Calculated properties

## diffusion of the pair of substitutional Mo and a vacancy on Ni sites along the (110) twin boundary in MnP-type NiSi
DFT (r2SCAN) results
remark: not checked against measurements
energy of the defect at the boundary minus that of the same defect in bulk NiSi: -0.96 eV